[r²SCAN] CdHgZn2S4 (P3m1), -1% biaxial strain in the (0001) plane: hole effective mass (harmonic mean over directions) = 0.371 m₀
[LDA] Ga3AlSb4 (P3m1) (remark: without LO-TO splitting): highest-frequency Γ mode without LO–TO splitting = 329 1/cm
[PBE] W2AlN (P63/mmc), on the lattice of Ti2AlN: calculated Eg = 0.00 eV
[PBEsol] CuAlTe2 (I-42d): CBM effective mass = 0.10 m₀
[PBEsol] ordered In0.2Ga0.4Al0.4Sb (Imm2): a = 4.397 Å, lattice constant b = 4.401 Å, c lattice constant = 31.04 Å, volumetric mass density = 5.070 g cm⁻³, mean NN distance = 2.678 Å, shortest bond length from Al to its first coordination sphere = 2.668 Å
[r²SCAN] Bi2RuFeO6 (C2/m), P = 1.5 GPa: a = 5.883 Å, lattice constant b = 5.421 Å, c lattice constant = 7.877 Å, volumetric mass density = 8.871 g cm⁻³, mean NN distance = 2.025 Å, shortest bond length from Bi to its first coordination sphere = 2.181 Å
[PBE] Cd2ZnTe3 (Cm), uniaxial [001] strain of +1%: first-shell Zn bond distance (max.) = 2.745 Å, mean transverse strain ε_trans = -0.308 %
[HSE06@PBE] MgLa2O4 (I4/mmm), biaxially strained by +1.6% in the (001) plane, cell otherwise fixed: calculated minimum vertical band gap = 4.464 eV
[PBEsol] ordered Ga1.5Al0.5O3 (R3): CBM effective mass = 0.27 m₀
[PBEsol] Fe6CoNi (Amm2): a = 3.964 Å, lattice constant b = 5.624 Å, c lattice constant = 7.929 Å, volumetric mass density = 8.505 g cm⁻³, mean NN distance = 2.423 Å
[LDA] tantalum (Im-3m): DOS within ~0.2 eV of EF = 1.264 states/eV per atom, average vF = 6.404 10⁵ m/s
[PBE+D3(BJ)] WMo3S6Se2 (P-6m2), +2.25% uniaxial strain along [11-20]: c lattice constant = 24.39 Å, volumetric mass density = 6.280 g cm⁻³, mean NN distance = 2.428 Å, shortest bond length from S to its first coordination sphere = 2.400 Å, first-shell S bond distance (max.) = 2.420 Å, mean transverse strain ε_trans = -0.413 %